Calculations on monoclinic Nb3S5Se (No. 8) with PBE+D3(BJ) yield a NbSe2–NbS2 mixing energy (R3m endmembers as reference) of -1.521 meV per atom.